DFT results

Ti<sub>3</sub>Ag<sub>5</sub>Au<sub>2</sub>C<sub>2</sub> [P-3m1] by r²SCAN -> line resistivity at 8 nm linewidth and 300 K (square cross-section, r2SCAN) 20.0 μΩ-cm